Calculated properties

r2SCAN+rVV10 gives GaBS2 [P63mc] an atomic volume of 17.2 Å³/atom.